DFT results

Formula & Symmetry & Theory & Remark & m$_{e}$* [m_e] \\
\hline
RaHfO3 & Pm-3m & PBEsol & - & 0.48 \\
SrAsH & P2$_{1}$/m & PBEsol+SOC & doubtful: the gap is so narrow that the bands may be inverted & 0.38 \\
CaGeTe2 & Pm & r2SCAN & doubtful & 0.27 \\
AgCdVSO$_{3}$ & P1 & r2SCAN & - & 1.81 \\
Rb$_{2}$PdS$_{2}$ (rubidium palladium sulfide) & Immm & r2SCAN & - & 0.83 \\
ZrGe$_{2}$N$_{4}$ & R3m & AK13 & - & 0.17 \\
YSc2In2N5 & Cm & optB88-vdW & - & 0.47 \\
Sr$_{3}$AsClBr$_{2}$ & P4/mmm & HSEsol & - & 0.38 \\